Calculated properties

According to r²SCAN+U, 2H-BaNiO3 (P6_3/mmc) has a capacity on filling it with Li of 107 mAh/g.

According to DFT (r2SCAN), U2O5 (Pbam) has a capacity on filling it with Li of 24 mAh/g.